DFT results

Task: estimate the LDA+SOC result for a 2D form of Ga2TeS [R3m] (2-layer) (remark: doubtful).
Answer: electron work function 5.4 eV